DFT results

Mg_6 cluster on 1L-WSe2, most stable structure that is 3D or stands on the surface; r2SCAN+rVV10; shortest Mg-Mg distance within the cluster 2.91 Å; shortest distance to a surface Se atom 2.88 Å; net Hirshfeld spin moment on the cluster 0.0 μB; adhesion energy against the free cluster frozen in this shape (positive if bound) 1.87 eV
Mg4/H-Si(111), with one H on every top Si atom, most stable isomer lying flat on the surface; r2SCAN+rVV10; shortest Mg-Mg distance within the cluster 3.09 Å; shortest distance to a surface H atom 2.51 Å; net Bader charge on the cluster 0.62 e; net Hirshfeld spin moment on the cluster 0.0 μB; adhesion energy against the free cluster frozen in this shape (positive if bound) 0.81 eV
4-atom Mg cluster on the W(110) surface, most stable isomer lying flat on the surface; r2SCAN+rVV10; shortest Mg-Mg distance within the cluster 3.08 Å; shortest distance to a surface W atom 2.76 Å; net Bader charge on the cluster 4.61 e; net Hirshfeld spin moment on the cluster 0.0 μB; adhesion energy against the free cluster frozen in this shape (positive if bound) 9.02 eV